Calculated properties

DFT (r2SCAN) run on MgZn3Te4 (space group I-42m, tetragonal) finished: m_h* (harmonic average over directions) = 0.279 m0
DFT-PBEsol run on Mg2HgSeTe2 (space group I-4m2, tetragonal) finished: m_h* (harmonic average over directions) = 0.228 m0, Hill shear modulus = 13.27 GPa, Young's modulus E in the Hill approximation = 35.94 GPa, C11 = 65.31 GPa, C12 = 27.51 GPa